Task: estimate the r2SCAN result for Am3Si4 (space group #71).
Answer: americium 6d density of states at the Fermi energy per eV per americium atom 0.50, americium 5f density of states at the Fermi energy per eV per americium atom 0.64 and silicon 3p density of states at the Fermi energy per eV per silicon atom 0.15

Task: estimate the r2SCAN result for EuZn13 (space group #226).
Answer: europium 5d density of states at the Fermi energy per eV per europium atom 0.48, europium 4f density of states at the Fermi energy per eV per europium atom 0.22 and zinc 3d density of states at the Fermi energy per eV per zinc atom 0.004

Q: What does r2SCAN give for Co4GeAs3 (space group #6)?
A: The cobalt 3d density of states at the Fermi energy per eV per cobalt atom is 0.53, the germanium 4s density of states at the Fermi energy per eV per germanium atom is 0.027, the germanium 4p density of states at the Fermi energy per eV per germanium atom is 0.10, the arsenic 4s density of states at the Fermi energy per eV per arsenic atom is 0.036 and the arsenic 4p density of states at the Fermi energy per eV per arsenic atom is 0.13.

Q: What does r2SCAN+rVV10 give for AgAu2AlTe4 (space group #121)?
A: The silver 4d density of states at the Fermi energy per eV per silver atom is 0.21, the gold 5d density of states at the Fermi energy per eV per gold atom is 0.41, the aluminum 3p density of states at the Fermi energy per eV per aluminum atom is 0.081, the tellurium 5s density of states at the Fermi energy per eV per tellurium atom is 0.011 and the tellurium 5p density of states at the Fermi energy per eV per tellurium atom is 0.86.